Co₂Zr [Fd3̄m, no. 227], neutral N interstitial, 24-atom cell, Co-rich by SevenNet-0 (machine-learned potential) → defect formation enthalpy ΔH_f -0.39 eV
NbS₂Cl₂ [C2/m, no. 12], neutral vacant S site (site 2 of 2), 30-atom cell, from the pure elements by PBE+D3(BJ) → defect formation enthalpy ΔH_f 0.85 eV